Calculated properties

AcIr2P (Cmcm, orthorhombic) was studied in r²SCAN, where its calculated band gap equals 0.00 eV.

TlBiO2 (P21/m, monoclinic) was studied in DD-r2SCANH with spin-orbit coupling, where its calculated band gap equals 2.33 eV.